Computed values

At the r2SCAN+rVV10 level, Hg3SbAsS3 (space group P21/c) shows a theoretical minimum vertical band gap in the presence of SOC of 1.65 eV.